First-principles data

Calculations on the (001) surface of Li2TiF6 (space group P42/mnm) (4.5 Å film) with DFT (PBE) yield an E_surf of 0.25 J m-2.
With DFT (PBE), we obtain for the InGa2P2As(100) surface (space group #44) (6.1 Å thick) an E_surf of 0.63 J m-2.
Calculations on the PbI2(001) surface (space group #136) (9.5 Å thick) with MACE-MPA-0 (machine-learned potential) yield an E_surf of 0.11 J m-2.
Calculations on the TiCo2Be(110) surface (space group #225) (5.9 Å thick) with MACE-MPA-0 (machine-learned potential) yield an E_surf of 2.27 J m-2.
Calculations on the rutile-type SiO2(001) surface (5.4 Å thick) with non-SCC DFTB (tight binding) yield an E_surf of 0.40 J m-2. When SiO2 (amorphous) is measured, the mean surface energy is 0.259 J/m² (296 K, surface in air, HF solution calorimetry).
With PET-OMAD-S (machine-learned potential), we obtain for the LiGaSe2(11-20) surface (space group #160) (4.1 Å thick) an E_surf of 0.23 J m-2.
Calculations on the CsAgF3(100) surface (space group #140) (9.5 Å thick) with DFT (PBEsol) yield an E_surf of 0.28 J m-2.
With PET-MAD-S 1.6 (machine-learned potential), we obtain for the (11-20) surface of Ga2Al3As4Sb (space group R3m) (6.1 Å film) an E_surf of 0.76 J m-2.
With EAM (force field), we obtain for the L11 PtAg(10-10) surface (space group #166) (4.9 Å thick) an E_surf of 1.81 J m-2.
Calculations on the Pt3Cu(110) surface (space group #47) (9.0 Å thick) with DFT (PBE) yield an E_surf of 1.39 J m-2.
With PET-MAD-S 1.6 (machine-learned potential), we obtain for the ordered Ba0.5Ca0.5Ga2P2(11-20) surface (space group #164) (3.9 Å thick) an E_surf of 0.61 J m-2.
With DFT (PBE), we obtain for the (001) surface of Cu (space group Fm-3m) (10.7 Å film) (remark: doubtful: it includes the strain energy of another functional's geometry) an E_surf of 1.48 J m-2. In the lab, Cu (Fm-3m) shows a mean surface energy of 1.78 J/m².
Calculations on the ordered W0.5Mo0.5(001) surface (space group #11) (5.1 Å thick) with EAM (force field) yield an E_surf of 3.10 J m-2.
With WC, we obtain for the SrCuSb(11-20) surface (space group #194) (4.5 Å thick) an E_surf of 0.95 J m-2.
Calculations on the h-MgO(11-20) surface (8.8 Å thick) with r2SCAN+D3(BJ) (remark: doubtful: it includes the strain energy of another functional's geometry) yield an E_surf of 1.58 J m-2. When MgO (Fm-3m) is measured, the mean surface energy is 1 J/m² (298 K, in vacuum).
With DFT (PBE), we obtain for the GaN(10-10) surface (11.2 Å thick) an E_surf of 1.56 J m-2.